When an O atom (neighbours In at 2.09 Å (which has 4 O), In at 2.20 Å (6 O), In at 2.28 Å (5 O), In at 2.33 Å (6 O); 3.49 Å from the defect) at an O vacancy (charge +1; the missing O was bonded to 1 In, 1 Ga and 1 Zn; nearest metals Ga at 1.7 Å, In at 2.2 Å, Zn at 3.0 Å, Zn at 3.4 Å and Zn at 3.8 Å) in a-InGaZnO₄ (low density, 5.24 g/cc) is calculated with r²SCAN (remark: a learned potential made the glass; this form is never the stable one in HSE06), the integrated s spin density within the atom's PAW sphere is 0.003 electrons and the p-orbital spin population in the atom's PAW sphere is 0.057 electrons.